SrZr4Te8 (space group C2/m), wavelength: 555, thickness: 200 by DFT (PBEsol) -> plasma energy (minimum over polarisation directions) 0.51 eV, ratio of the two largest principal plasma energies (smaller/larger) 0.97, reflectance (555 nm) 23 %, plasmonic figure of merit −ε′/ε″ at 555 nm 0.00, L* value 55.2, red–green coordinate a* -2
RbCrSnS4 (space group Pm) by r²SCAN+rVV10 -> net magnetization 0.00 μB/atom